DFT results

Al3B2P5 (Imm2), (100) surface, 3.6 Å film | GGA-PBEsol | VBM depth below vacuum: 5.7 eV
orthorhombic Y2InN3 (yttrium indium nitride) (Immm, #71), neutral In vacancy, 30 atoms per supercell, pure elements as reference | WC (remark: doubtful: it includes the strain energy of another functional's geometry) | defect formation energy: 5.0 eV